DFT results

stannic selenide in P4_2/mnm by PBEsol => lowest optical phonon frequency at Γ (imaginary shown as negative) -77.61 cm^-1
In2GaAlAs4 in P-4m2 by r²SCAN => lowest optical phonon frequency at Γ (imaginary shown as negative) 53.77 cm^-1
scheelite SrWO4 in I41/a, at 8 GPa by r²SCAN => lowest optical phonon frequency at Γ (imaginary shown as negative) 69.55 cm^-1
Mg5SSe4 in I-4m2 by PET-OMAD-S (machine-learned potential) => lowest optical phonon frequency at Γ (imaginary shown as negative) 47.38 cm^-1
ZnIn2Se2Te2 in C2 by SevenNet-l3i5 (machine-learned potential) => lowest optical phonon frequency at Γ (imaginary shown as negative) 51.76 cm^-1
matlockite-type BaFCl in P4/nmm, in the unit cell of BaFBr by PBEsol => lowest optical phonon frequency at Γ (imaginary shown as negative) 73.63 cm^-1, average high-frequency dielectric constant 2.943, zero-frequency electronic refractive index (directional average) 1.716, n_e − n_o -0.015; vs experiment: unstrained BaFCl (tetragonal, P4/nmm): refractive index 1.64 (at 589 nm)
ZnHgI4 in P-4m2, (001) in-plane biaxial strain of +1.2% by PBE+D3(BJ) => lowest optical phonon frequency at Γ (imaginary shown as negative) 14.65 cm^-1
V2Re3CoGa2 in R3m by MACE-MPA-0 (machine-learned potential) => lowest optical phonon frequency at Γ (imaginary shown as negative) 87.01 cm^-1